DFT results

[GGA-PBEsol] Mo2CrB2 (P4/mbm), (201) surface, no spin: surface energy = 3.3 J/m2
[r²SCAN+U] (210) Ni2SiO4 surface (Fd-3m) (remark: may be polar): surface energy = 1.9 J/m2
[GGA-PBEsol] (011) TiFeAl surface (Cmcm): surface energy = 2.1 J/m2
[r²SCAN+rVV10] (001) Nb2VSe8S surface (P21/m): surface energy = 0.2 J/m2